Compound & Space group & Theory & Atomic volume [Å³ per atom] \\
\hline
PbSi2Ge3 & P3m1 & LAK & 25.7 \\
r-BS & R-3m & rev-vdW-DF2 & 13.7 \\
hexagonal Mg$_{3}$IrNi$_{2}$In$_{3}$ & P$\bar{6}$2m & DFT (r2SCAN) & 17.0 \\
tetragonal Tl$_{2}$CdZnF$_{6}$ & P4/mmm & SCAN+rVV10 & 15.4 \\